Computed values

Calculations on BaSiN2 (space group #64) with phonons at Γ and the response to a field (r2SCAN+rVV10) yield an AMSET input static dielectric constant ε0 of 14.6 and an effective polar phonon energy of 47 meV.